First-principles data

| Compound | System | Theory | Remark | Result |
|---|---|---|---|---|
| bare W(110) | reaction Hf(NMe2)4 → C8H23HfN4* + H* (by C-H scission; Hf(NMe2)4 = tetrakis(dimethylamido)hafnium) at a full inhibitor layer of 3-hexyne (bound by hexyne → C6H9* + ½ H2; 3.4 per nm²), 1.48 nm² cell | r2SCAN+rVV10 | not checked against measurements; an unconfirmed saddle | TS energy relative to separated reactants 1.05 eV; activation barrier relative to the adsorbed state 1.79 eV; ETS(inhibited) − ETS(uninhibited), each at its best site 4.67 eV |
| amorphous HfO2 with 6.7 OH/nm² | reaction [C5H7O2]* + HfCp(NMe2)3 → NMe2* + [C5H7O2]Hf(C5H5)(NMe2)2* (HfCp(NMe2)3 = (cyclopentadienyl)tris(dimethylamido)hafnium) at a full inhibitor layer of acetylacetone (enol) (bound by Hacac + OH* → C5H7O2* + H2O; 3.3 per nm²), 1.19 nm² surface unit cell | ωB97M-V//r2SCAN+rVV10 | not checked against measurements; a higher saddle may lie on the way; from a constrained structure, not a true saddle; one patch of a glass that a learned potential made | TS energy relative to separated reactants 1.21 eV; activation barrier relative to the adsorbed state 2.09 eV |
| amorphous SiO2 with 4.1 OH/nm² | reaction O-H* + AlMe2(OiPr) → O-AlMe(OiPr)* + CH4 (AlMe2(OiPr) = isopropoxodimethylaluminium) at a full inhibitor layer of (dimethylamino)trimethylsilane (bound by SiMe3(NMe2) + H* → SiC3H9* + C2H7N; 2.8 per nm²), 1.45 nm² surface unit cell | HSE06-D3(BJ)//r2SCAN+rVV10 | not checked against measurements; one patch of a glass that a learned potential made; the slab has a lower form | TS energy relative to separated reactants 0.38 eV; activation barrier relative to the adsorbed state 1.09 eV; ETS(inhibited) − ETS(uninhibited), each at its best site 1.50 eV; E(adsorbed products) − E(separated reactants) -2.13 eV; ΔE_rxn (separated reactants → separated products) -1.95 eV |
| F-doped silicon oxide (SiOF) with 7 at.% F (amorphous Si36F8O68 model) | reaction Si-O + H2O → Si-OH + H-O of one molecule with one Si-O bond, minimum from a search over such bonds | r2SCAN on r2SCAN+rVV10 geometries | barely checked against measurements; the glass is a bond-switching model; probably about 0.2 eV too low, to judge by coupled cluster on molecules | transition-state energy relative to the gas-phase molecule and pristine glass 0.65 eV |
| amorphous Ta2O5 with 4.7 OH/nm² | reaction Ru(acac)2(CO)2 → Ru(acac)(CO)2* + acac* (Ru(acac)2(CO)2 = bis(acetylacetonato)dicarbonylruthenium), 1.27 nm² surface unit cell | rev-vdW-DF2//r2SCAN+rVV10 | r2SCAN+rVV10 missed its lab check on barriers; from a constrained structure, not a true saddle; one patch of a glass that a learned potential made; the slab has a lower form | TS energy relative to separated reactants 0.56 eV |
| bare Ru(0001) surface | reaction RuO4 → RuO4* (between the inhibitors) at a full inhibitor layer of CF3COOH (bound by CF3COOH → C2O2F3* + ½ H2; 6.3 per nm²), less one molecule per cell,, 1.57 nm² surface unit cell | rev-vdW-DF2//r2SCAN+rVV10 | not checked against measurements; the inhibitors move aside, over an unknown barrier; the top may be a constrained point on the way into the layer | TS energy relative to separated reactants 0.88 eV; activation barrier relative to the adsorbed state 1.06 eV |
| amorphous Si3N4 with 4.3 NH2 and 4.3 NH per nm² | reaction [C2H4S2]H* + MoO2Cl2 → [C2H4S2]MoO2Cl* + HCl at a full inhibitor layer of 1,2-ethanedithiol (bound by ethanedithiol + NH2* → C2H5S2* + NH3; 3.4 per nm²), less one molecule per cell,, 1.16 nm² cell | rev-vdW-DF2//r2SCAN+rVV10 | not checked against measurements; its edge-sharing tetrahedra may be unusually reactive; one patch of a glass that a learned potential made; the reference layer relaxed to a lower form; the slab has a lower form | TS energy relative to separated reactants 0.19 eV; activation barrier relative to the adsorbed state 0.87 eV; E(adsorbed products) − E(separated reactants) -0.09 eV; ΔE_rxn (separated reactants → separated products) 0.05 eV |
| bare Cu(111) | reaction HfI4 → HfI3* + I* at a full inhibitor layer of pyridine (bound by pyridine → C5H4N* + ½ H2; 4.7 per nm²), 1.48 nm² cell | rev-vdW-DF2//r2SCAN+rVV10 | not checked against measurements; the inhibitors move aside, over an unknown barrier | TS energy relative to separated reactants 0.59 eV; activation barrier relative to the adsorbed state 1.16 eV; ETS(inhibited) − ETS(uninhibited), each at its best site 2.56 eV; E(adsorbed products) − E(separated reactants) 0.44 eV |
| BPSG oxide with atomic ratios B/Si = 3/14 and P/Si = 2/14 (simulation cell Si28B6P4O75) | reaction P=O + NH3 → P(NH2)-OH of one molecule with one P=O bond, at one 1.46 Å bond picked for a low product, with the attacked P bonded to 4 O, and the double bond's O to 1 P | PBE0-D3(BJ) on r2SCAN+rVV10 geometries | barely checked against measurements; the glass is a bond-switching model; probably about 0.2 eV too low, to judge by coupled cluster on molecules | transition-state energy relative to the gas-phase molecule and pristine glass 1.99 eV |
| amorphous Al2O3 with 7.2 OH per nm² | reaction O-H* + WCl5 → O-WCl4* + HCl at a full inhibitor layer of (dimethylamino)trimethylsilane (bound by SiMe3(NMe2) + H* → SiC3H9* + C2H7N; 2.7 per nm²), less one molecule per cell,, 1.11 nm² cell | rev-vdW-DF2//r2SCAN+rVV10 | not checked against measurements; an unconfirmed saddle; one patch of a glass that a learned potential made; the slab has a lower form | TS energy relative to separated reactants -1.19 eV; activation barrier relative to the adsorbed state 0.17 eV; ETS(inhibited) − ETS(uninhibited), each at its best site 0.01 eV |
| Cu2O(100) with bridging OH at an areal density of 5.6/nm², standing in for copper's native oxide | reaction [C4H9O3P]H* + Hf(NMe2)4 → [C4H9O3P]Hf(NMe2)3* + HNMe2 (Hf(NMe2)4 = tetrakis(dimethylamido)hafnium) at a full inhibitor layer of butylphosphonic acid (bound by BuPO3H2 + OH* → PC4H10O3* + H2O; 5.6 per nm²), 1.43 nm² surface unit cell | r2SCAN+rVV10 | not checked against measurements; from a constrained structure, not a true saddle | TS energy relative to separated reactants 4.68 eV; activation barrier relative to the adsorbed state 5.24 eV |
| bare TiN(100) | reaction MoF6 → MoF5* + F* at a full inhibitor layer of aniline (bound by aniline → C6H6N* + ½ H2; 4.5 per nm²), less one molecule per cell,, 1.78 nm² cell | rev-vdW-DF2//r2SCAN+rVV10 | not checked against measurements; from a constrained structure, not a true saddle; the top may be a constrained point on the way into the layer | TS energy relative to separated reactants -1.03 eV; ETS(inhibited) − ETS(uninhibited), each at its best site 2.59 eV |